First-principles data

* amorphous 1:3:2 indium-gallium-zinc oxide, O atom (of a hydroxyl; neighbours Ga at 1.87 Å (which has 4 O), In at 2.20 Å (5 O); H at 0.975 Å; 0.97 Å from the defect) at interstitial H (charge +1; as a hydroxyl; nearest metals Ga at 2.4 Å, In at 2.6 Å, Ga at 2.7 Å, Zn at 2.9 Å and Ga at 3.2 Å): HSE06 ΔSCF on r2SCAN geometries (remark: a learned potential made the glass; without the cell's charged background, about 0.2 eV higher per unit of positive charge) O 1s core-level shift (CLS) from the mean O binding energy in the pristine film 1.67 eV
* (0001) face of hexagonal-phase La2O3 after hydroxylation, with OH at an areal density of 10.0 nm⁻², O atom (in CH4AlO; bonded to H and Al, and to La of the surface; accepting 2 H bonds from O) of the adsorbed product of the step O-AlMe2* + H2O → O-AlMe(OH)* + CH4 (earlier: AlMe3 monomer binds at O-H and loses Me as CH4), at a coverage of 0.83/nm²: HSE06 ΔSCF on r2SCAN+rVV10 geometries (remark: not checked against measurements; one of several forms of this termination; the surface is metastable, as it has a lower form; the product may have lower forms; a little less sure, as it converged slowly) O 1s BE shift from O with 2 bonded H neighbors in H2O vapor -4.03 eV
* α-cristobalite SiO2(101) with 4.9 single silanols per nm², O atom (in C6H15O6Si; bonded to C and O) of the adsorbed product of the step O-Si(OEt)3* + O3 → O-Si(OEt)2(OCHMe-OOOH)* (earlier: Si(OEt)4 binds at O-H and loses OEt as EtOH), coverage 0.61 per nm²: r2SCAN ΔSCF on r2SCAN+rVV10 geometries (remark: not checked against measurements; the product may have lower forms) O 1s binding energy shift relative to O bonded to O in gas-phase O3 -2.25 eV, initial-state O 1s CLS vs O bonded to O in O3(g) -0.62 eV, final-state contribution ΔE_final to the O 1s BE shift from O bonded to a neighboring O in gaseous O3 -1.63 eV
* nitrided SiO2 on Si0.75Ge0.25(110) with the in-plane lattice constant of Si, O atom (bonded to 2 Si at 1.60 to 1.66 Å with an angle of 157°; 3.1 Å from the defect's centre; 0.7 Å into the amorphous SiO2 from the interface) at a Si dangling bond (backed by two Si and one Ge) (charge -1; 0.3 Å into the Si0.75Ge0.25 from the interface) in a stack: r2SCAN ΔSCF on HSE06 geometries (remark: atoms' shifts narrowly missed their lab check; one small model of the interface) O 1s binding energy shift relative to the average inside the defect-free amorphous SiO2 -1.47 eV
* amorphous In2O3, O atom (of a hydroxyl; neighbours In at 2.22 Å (which has 6 O), In at 2.25 Å (6 O), In at 2.27 Å (6 O); H at 0.985 Å; 0.98 Å from the defect) at interstitial H (charge +1; as a hydroxyl; nearest metals In at 2.4 Å, In at 2.7 Å, In at 2.8 Å, In at 2.9 Å and In at 3.7 Å): HSE06 ΔSCF on r2SCAN geometries (remark: a learned potential made the glass; without the cell's charged background, about 0.2 eV higher per unit of positive charge) O 1s core-level shift (CLS) from the mean O binding energy in the pristine film 1.66 eV
* hydroxylated (010) face of beta-Ga2O3 bearing 5.8 terminal and 5.8 bridging OH groups per square nanometer, O atom (in C2H6GaO3; bonded to 2 O; accepting an H bond from O) of the adsorbed product of the step O-GaMe2* + O3 → O-GaMe(OOOMe)* (earlier: GaMe3 binds at O-H and loses Me as CH4), at a coverage of 0.73/nm²: HSE06 ΔSCF on r2SCAN+rVV10 geometries (remark: not checked against measurements; the product may have lower forms; less sure, as electrons probably drifted into a level that the hole pulls down) O 1s chemical shift relative to O with 2 O neighbors in gas-phase O3 -7.55 eV
* monoclinic HfO2, Y–S complex (YHf–SO), charge +3, on the O site with 3 Hf at 2.04 to 2.14 Å, atom: O with 1 S at 1.73 Å, 2 Hf at 2.17 to 2.34 Å and 1 Y at 2.28 Å, 1.7 Å from the defect: r2SCAN ΔSCF (remark: such values missed their lab check) O 1s core-level shift relative to the same site in the perfect crystal 2.14 eV, O 1s core-level binding energy shift relative to the average over O sites in the perfect crystal 1.90 eV, O 1s BE shift due to initial-state effects, relative to the same lattice site in the pristine bulk 2.27 eV, final-state contribution to the O 1s core-level shift relative to the same site in the perfect crystal -0.13 eV
* bilayer of a-ZrO2 on top of a-Al2O3, O atom (bonded to 3 Zr at 2.06 to 2.15 Å; 2.4 Å from the defect's centre; 1.2 Å into the amorphous ZrO2 from the interface) at an O vacancy (charge 0; 0.9 Å into the amorphous Al2O3 from the interface) in a stack: HSE06 ΔSCF (remark: atoms' shifts narrowly missed their lab check; one small model of the interface; includes a wider rearrangement of the stack) O 1s core-level shift relative to the same atom in the defect-free structure 0.53 eV
* amorphous In-Ga-Zn oxide (In:Ga:Zn = 4:1:1), O atom (neighbours Ga at 1.92 Å (which has 5 O), Ga at 1.95 Å (3 O), In at 2.19 Å (6 O), In at 2.28 Å (6 O); 3.08 Å from the defect) at an O vacancy with one H 3.2 Å away (charge -1; as H on metal; the missing O was bonded to 2 In, 1 Ga and 1 Zn; the metals nearest to the vacant site are Ga at 1.5 Å, In at 1.9 Å, In at 2.1 Å, Ga at 3.7 Å and In at 3.8 Å): LAK ΔSCF on r2SCAN geometries (remark: not checked against measurements; a learned potential made the glass; it may ionize in a larger cell; metals trap two of the electrons, and in HSE06 such forms are almost never as stable as charge +1; includes a lasting rearrangement of the glass; without the cell's charged background, about 0.2 eV higher per unit of positive charge) O 1s core-level shift (CLS) from the mean O binding energy in the pristine film 0.68 eV
* TiO2(001) (anatase, hydroxylated, terminal OH at 4.7 nm⁻²), O atom (in HO2; bonded to O, and to Ti of the surface; accepting an H bond from O) of the adsorbed product of the step OH* + H2O2 → OOH* + H2O, at a coverage of 0.78/nm²: r2SCAN ΔSCF on r2SCAN+rVV10 geometries (remark: not checked against measurements; the real surface's full reconstruction is left out; the product may have lower forms; less sure, as electrons probably drifted into a level that the hole pulls down) shift in oxygen 1s binding energy from that of oxygen bonded to hydrogen and oxygen in H2O2 vapor -2.90 eV, final-state contribution to the O 1s core-level shift vs. gas-phase H2O2 O bonded to H and O -3.33 eV
* SiO2 on Si(111), O atom (bonded to 2 Si at 1.63 to 1.64 Å with an angle of 150°; 0.0 Å from the defect's centre; 4.2 Å into the amorphous SiO2 from the interface) at an O dangling bond (backed by one Si) (charge +1; 4.2 Å into the amorphous SiO2 from the interface) in a stack: r2SCAN ΔSCF on HSE06 geometries (remark: atoms' shifts narrowly missed their lab check; one small model of the interface; atoms move off their sites; the defect has rebonded away from its first site; not converged with the cell's size) O 1s binding energy shift relative to the average inside the defect-free amorphous SiO2 0.12 eV
* a-In-Zn-O (cation ratio In:Zn = 1:2), O atom (neighbours Zn at 1.91 Å (which has 4 O), In at 2.09 Å (6 O), In at 2.10 Å (6 O)), defect-free, melt-quenched sample 5: LAK ΔSCF on r2SCAN geometries (remark: not checked against measurements; a learned potential made the glass) O 1s core-level shift (CLS) from the mean O binding energy in the pristine film -0.32 eV
* amorphous 1:1:2 indium-gallium-zinc oxide, O atom (neighbours Zn at 1.96 Å (which has 3 O), Ga at 2.03 Å (3 O), In at 2.13 Å (5 O), Zn at 2.19 Å (4 O); 2.96 Å from the defect) at an O vacancy (charge 0; the missing O was bonded to 2 In, 1 Ga and 1 Zn; nearest metals Ga at 1.6 Å, In at 1.9 Å, Zn at 2.3 Å, In at 2.7 Å and Ga at 3.0 Å): r2SCAN ΔSCF (remark: not checked against measurements; a learned potential made the glass; includes a lasting rearrangement of the glass) O 1s core-level shift (CLS) from the mean O binding energy in the pristine film 0.09 eV
* HfO2 on (001)-oriented Si, O atom (bonded to 2 Hf at 1.97 Å with an angle of 148°; 1.0 Å from the defect's centre; 2.6 Å into the amorphous HfO2 from the interface) at an O vacancy (charge +2; 2.7 Å into the amorphous HfO2 from the interface) in a stack: HSE06 ΔSCF (remark: atoms' shifts narrowly missed their lab check; one small model of the interface; includes a wider rearrangement of the stack; atoms move off their sites) O 1s binding energy shift relative to the average inside the defect-free amorphous HfO2 -0.15 eV
* a-In-Zn-O (cation ratio In:Zn = 1:3), O atom (neighbours Zn at 1.95 Å (which has 4 O), In at 2.06 Å (5 O), In at 2.11 Å (6 O), Zn at 2.25 Å (4 O); 2.61 Å from the defect) at an O vacancy with one H 2.1 Å away (charge -1; as H on metal; the missing O was bonded to 2 In and 2 Zn; the metals nearest to the vacant site are Zn at 1.7 Å, In at 2.0 Å, Zn at 2.3 Å, In at 2.6 Å and Zn at 2.6 Å): r2SCAN ΔSCF (remark: not checked against measurements; a learned potential made the glass; it may ionize in a larger cell; metals trap two of the electrons, and in HSE06 such forms are almost never as stable as charge +1; without the cell's charged background, about 0.2 eV higher per unit of positive charge) O 1s core-level shift (CLS) from the mean O binding energy in the pristine film -0.06 eV
* a-HfO2 on monolayer WS2, O atom (bonded to 2 Hf at 1.96 Å with an angle of 138°; 3.0 Å from the defect's centre; 1.7 Å into the amorphous HfO2 from the interface) at an O dangling bond (backed by one Hf) with F in place of the O (charge 0; 1.5 Å into the amorphous HfO2 from the interface) in a stack: PBEsol ΔSCF on HSE06+D3(BJ) geometries (remark: atoms' shifts narrowly missed their lab check; one small model of the interface) O 1s binding energy shift relative to the average inside the defect-free amorphous HfO2 -0.67 eV, initial-state contribution to the O 1s core-level shift relative to the mean line position inside defect-free amorphous HfO2 -0.56 eV, O 1s final-state shift, referenced to the mean peak position in the interior of the pristine amorphous HfO2 -0.11 eV